rMS-RPBEl predicts that the NiSiZr(001) surface in I4/mmm (19.4 Å thick film) has a work function Φ of 2.74 eV.
r2SCAN meta-GGA gives the HgS2Tl4(100) surface in P-1 (15.5 Å thick film) an ionisation energy of 4.55 eV.
r2SCAN meta-GGA gives a neutral vacancy on the Y sublattice (next to 3 Ge and 3 Te) in BiGe2Te3Y6 in C2/m (36-atom supercell, referenced to the pure elements) a defect formation energy of 4.13 eV.
HSE06 hybrid DFT gives the nickel bismuthide(100) surface in Cmcm (5.5 Å thick film) (remark: doubtful) a density of states within about 0.2 eV of the Fermi energy of 0.303 states/eV per atom.
PBE0 predicts that AgAu3Cs6I2 in C2 has a theoretical energy band gap of 3.00 eV.
HSE06 hybrid DFT predicts that the AgLuTe2(100) surface in P-421m (13.7 Å thick film) has an ionisation energy of 5.90 eV.
SevenNet-l3i5 (machine-learned potential) predicts that IrMnNbRu in F-43m has a lowest zone-center optical phonon frequency (negative if imaginary) of 86.77 cm⁻¹.
HSE06 hybrid DFT predicts that a Rb-for-K substitution in HgKNaTe2 in I-4m2 (1 out of 9) has a theoretical maximum bandgap in the neighbourhood of the Fermi energy of 0.961 eV and a theoretical E_gap (HOMO-LUMO) of 0.961 eV.
DFT (PBEsol) predicts that a (11-20) thin film of CoFeMn2 (≈7 Å thick, Mn → Ni substitution at the outermost Mn sites) (remark: doubtful) has a total magnetic moment per atom of 0.83 Bohr magnetons per atom.
r2SCAN meta-GGA gives Ba6Ga5N in R-3c a ΔHf of -0.58 eV/atom.
HSE06 hybrid DFT predicts that Al3Ga2N3P2 in R3m has a density of states within about 0.4 eV of the Fermi energy of 0.034 states/eV per atom.
evGW0@PBEsol gives α-sodium alanate a theoretical direct band gap of 7.313 eV.
r2SCAN meta-GGA predicts that a Mn-for-Hf substitution in ordered Hf0.5Ti0.5Rh3 in P4/mmm (1 out of 4) (remark: doubtful) has a substitution energy of 2.32 eV.
r²SCAN+rVV10 gives a P-for-N substitution (site 2 of 2) in magnesium cyanamide in Pnma (1 out of 16) a substitution energy of 3.67 eV.
r2SCAN meta-GGA predicts that a neutral Ti antisite on the Ir site (site 3 of 3) in Ir4La2P3Ti in P-4m2 (30-atom supercell, referenced to the pure elements) has a defect formation energy of 3.07 eV.
MS-B86bl predicts that a neutral vacancy on the C sublattice (next to 1 Nb and 5 Zr) in C4NbZr3 in Cmmm (32-atom supercell, referenced to the pure elements) (remark: doubtful: it includes the strain energy of another functional's geometry) has a defect formation energy of 0.89 eV.
r²SCAN-L predicts that BrCl2Tl in Cm has an electron effective mass of 0.57 m₀.
HSE03 predicts that the AsFe3(10-10) surface in P63/mmc (4.3 Å thick film) has a density of states within about 0.2 eV of the Fermi energy of 0.361 states/eV per atom, a near-EF spin polarization of 4.48 % and a largest local magnetic moment (spin contribution) of 2.995 μ_B.
vdW-DF2 predicts that ordered La4AlSbSe1.5S0.5 in C2/m has a theoretical energy band gap of 0.00 eV.
HISS predicts that FeTi4 in I4/m has a density of states within about 0.2 eV of the Fermi energy of 0.844 states/eV per atom.
GAM gives the Ba4F10Sn(101) surface in I4/m (10.3 Å thick film) (remark: doubtful: it includes the strain energy of another functional's geometry) a surface energy per unit area of 0.56 J/m^2.
HSE06 hybrid DFT gives HfSn3O8 in P2 an average volume per atom of 11.9 Å^3/atom.
PET-MAD-S 1.6 (machine-learned potential) gives ordered In0.2Ga0.4Al0.4As in Cm a ΘD (elastic) of 312.8 K.
r2SCAN meta-GGA gives S substituting for Se in ScAgSe2 in P-421m (1 in 16) a theoretical maximum bandgap in the neighbourhood of the Fermi energy of 0.801 eV and a theoretical E_gap (HOMO-LUMO) of 0.801 eV.